## ZrTiN2 [R-3m]
r2SCAN results
theoretical density: 6.43 g cm⁻³
energy above the convex hull of competing phases: 60 meV/atom
crystal binding energy relative to isolated atoms: 6.88 eV per atom
DOS at E_F: 0.39 per eV per atom

## YSc₅ZrC₄Sb₂HF [R3m]
r2SCAN results
theoretical density: 5.09 g cm⁻³
energy above the convex hull of competing phases: 85 meV/atom
crystal binding energy relative to isolated atoms: 5.71 eV per atom
DOS at E_F: 0.19 per eV per atom

## InTe [P-6m2]
r²SCAN+rVV10 results
theoretical density: 5.63 g cm⁻³
energy above the convex hull of competing phases: -41 meV/atom
crystal binding energy relative to isolated atoms: 3.01 eV per atom
experiment: InTe (tetragonal, I4/mcm): density 6.29 g/cm³

## Hf₃Ti₃C₂N₃ [P1]
r2SCAN results
theoretical density: 9.45 g cm⁻³
energy above the convex hull of competing phases: 33 meV/atom
crystal binding energy relative to isolated atoms: 7.21 eV per atom
DOS at E_F: 0.31 per eV per atom

## Ba₂Ti₃O₈ [Pmmn]
r2SCAN results
theoretical density: 5.45 g cm⁻³
energy above the convex hull of competing phases: 37 meV/atom
crystal binding energy relative to isolated atoms: 6.51 eV per atom
experiment: Ba2Ti3O8 (phase not stated): density 5.91 g/cm³

## Ba₂₆YO₂₆N [P-3m1]
r2SCAN results
theoretical density: 5.97 g cm⁻³
energy above the convex hull of competing phases: 26 meV/atom
crystal binding energy relative to isolated atoms: 5.22 eV per atom

## Cu₇O₄ [R-3m]
r2SCAN results
theoretical density: 5.75 g cm⁻³
energy above the convex hull of competing phases: 95 meV/atom
crystal binding energy relative to isolated atoms: 3.98 eV per atom
DOS at E_F: 0.56 per eV per atom

## Ca2Ir2In [Immm]
r2SCAN results
theoretical density: 8.75 g cm⁻³
energy above the convex hull of competing phases: 12 meV/atom
crystal binding energy relative to isolated atoms: 4.71 eV per atom
DOS at E_F: 0.36 per eV per atom

## LaZr₃N₅ [C2/m]
r2SCAN results
theoretical density: 6.55 g cm⁻³
energy above the convex hull of competing phases: 28 meV/atom
crystal binding energy relative to isolated atoms: 6.79 eV per atom

## CuNiO₂ [C2/m]
r²SCAN+U+rVV10 results
theoretical density: 6.76 g cm⁻³
energy above the convex hull of competing phases: 13 meV/atom

## CsBaTa₃Ru₈In₂Sn₅ [P-4m2]
r²SCAN+rVV10 results
theoretical density: 8.81 g cm⁻³
energy above the convex hull of competing phases: 76 meV/atom
crystal binding energy relative to isolated atoms: 5.55 eV per atom
DOS at E_F: 0.27 per eV per atom

## Ag₂CdSnTe₂Se₂ [Fmm2]
r²SCAN+rVV10 results
theoretical density: 5.89 g cm⁻³
energy above the convex hull of competing phases: 49 meV/atom
crystal binding energy relative to isolated atoms: 2.98 eV per atom

## CdGaON [P-3m1]
r2SCAN results
theoretical density: 6.55 g cm⁻³
energy above the convex hull of competing phases: 201 meV/atom
crystal binding energy relative to isolated atoms: 3.66 eV per atom

## GaAs [P42/mnm]
r2SCAN results
theoretical density: 5.00 g cm⁻³
energy above the convex hull of competing phases: 85 meV/atom
crystal binding energy relative to isolated atoms: 3.22 eV per atom
experiment: GaAs (F-43m): cohesive energy 156 kcal/mol, or 3.38 eV per atom; GaAs (cubic, F-43m): density 5.32 g/cm³ (298 K)

## NbSi₂ [Fddd]
r2SCAN results
theoretical density: 5.66 g cm⁻³
energy above the convex hull of competing phases: 16 meV/atom
crystal binding energy relative to isolated atoms: 5.78 eV per atom
DOS at E_F: 0.28 per eV per atom
experiment: NbSi2 (P6222): density 5.69 g/cm³

## Ac₃Co₂Ni₄B₆C₃ [I4/mmm]
PBEsol results
theoretical density: 8.76 g cm⁻³
energy above the convex hull of competing phases: 80 meV/atom
DOS at E_F: 0.30 per eV per atom

## Ir₃Zn [P6₃/mmc]
r2SCAN results
theoretical density: 18.91 g cm⁻³
energy above the convex hull of competing phases: 191 meV/atom
crystal binding energy relative to isolated atoms: 5.62 eV per atom
DOS at E_F: 1.36 per eV per atom

## SmYGe₂ [Cmcm]
r2SCAN results
theoretical density: 6.80 g cm⁻³
energy above the convex hull of competing phases: 28 meV/atom
DOS at E_F: 0.50 per eV per atom

## Ti₉O₁₇ [Cm]
r2SCAN results
theoretical density: 3.98 g cm⁻³
energy above the convex hull of competing phases: 37 meV/atom
crystal binding energy relative to isolated atoms: 6.74 eV per atom
DOS at E_F: 0.20 per eV per atom

## Cs2NaYBr6 [I4/m]
r2SCAN results
theoretical density: 3.91 g cm⁻³
energy above the convex hull of competing phases: -15 meV/atom
crystal binding energy relative to isolated atoms: 3.56 eV per atom
experiment: Cs2NaYBr6 (Fm-3m): density 3.9 g/cm³ (Ce-doped)

## Zn11InTe8Se4 [P1], no spin
r²SCAN+rVV10 results
theoretical density: 5.61 g cm⁻³
crystal binding energy relative to isolated atoms: 2.72 eV per atom

## Mn₂O₃ [P-31c]
r²SCAN+U results
theoretical density: 5.09 g cm⁻³
experiment: Mn2O3 (bixbyite, Tl2O3 type, Ia-3): density 5.032 g/cm³ (298 K, X-ray density)

## CaPd2Ga [Fm-3m]
r2SCAN results
theoretical density: 7.71 g cm⁻³
energy above the convex hull of competing phases: 201 meV/atom
crystal binding energy relative to isolated atoms: 3.89 eV per atom
DOS at E_F: 0.49 per eV per atom

## BaHgO2 [R-3m]
r2SCAN results
theoretical density: 6.44 g cm⁻³
energy above the convex hull of competing phases: -171 meV/atom
crystal binding energy relative to isolated atoms: 3.82 eV per atom